First-principles data

compound, system, theory, Ge(central)–O(leaving) bond length [Å], imaginary frequency magnitude [cm⁻¹]
second transition state in the aqueous cleavage of the Ge-O bond of Ge(OH)3-OH by H2O2 (keeping its O-O bond), "3 further explicit waters, etchant at 1 mol/L, associative path; at this point: H transfer", B3LYP-D4/C-PCM, 1.917, 448
fourth transition state in the aqueous cleavage of the Ge-O bond of GeCl3-OGeH3 (a cluster model of GeO2) by HF2⁻, "3 further explicit waters, etchant at 1 mol/L, associative path; at this point: Ge-O breaks", B3LYP-D4/C-PCM, 3.051, 42